First-principles data

[hybrid DFT (HSE06)] Mg2PbGeP4 (I-4): average volume per atom = 24.1 Å3/atom
[DFT (PBEsol)] indium aluminum phosphide (In7AlP8) (F-43m): frequency of the lowest Γ-point optical mode (negative values denote imaginary frequencies) = 51.54 cm⁻¹, refractive index difference ne − no = 0.000